formula; case; functional; remark; result
amorphous In-Ga-O with In:Ga = 1:2; "O atom (bonded to 3 Ga; 3.45 Å from the defect) at an O vacancy (charge 0; the missing O was bonded to 3 In and 1 Ga; nearest metals Ga at 1.8 Å, In at 2.0 Å, In at 2.0 Å, In at 2.8 Å and In at 3.6 Å)"; LAK on r2SCAN geometries; "such values missed their lab check; a learned potential made the glass"; ¹⁷O C_Q 4.43 MHz
amorphous phase of In-Ga-Zn-O with 3:2:1 cation stoichiometry; "O atom (bonded to 2 In and 1 Zn; 3.59 Å from the defect) at an O vacancy (charge 0; the missing O was bonded to 1 In, 2 Ga and 1 Zn; nearest metals In at 1.6 Å, Ga at 1.6 Å, Ga at 2.7 Å, Zn at 3.1 Å and Ga at 3.2 Å)"; r²SCAN; "such values missed their lab check; a learned potential made the glass; the structure isn't a minimum in HSE06"; "¹⁷O C_Q 4.96 MHz; quadrupole asymmetry parameter η 0.39"
amorphous In-Ga-O with In:Ga = 2:1; "O atom (bonded to 2 In and 1 Ga; 2.63 Å from the defect) at an O vacancy holding one H (charge +1; as H on metal; the missing O was bonded to 2 In and 2 Ga; nearest metals In at 1.9 Å, Ga at 2.0 Å, In at 2.1 Å, Ga at 2.9 Å and Ga at 3.6 Å)"; HSE06 on r2SCAN geometries; "such values missed their lab check; a learned potential made the glass; includes a lasting rearrangement of the glass"; ¹⁷O C_Q 5.27 MHz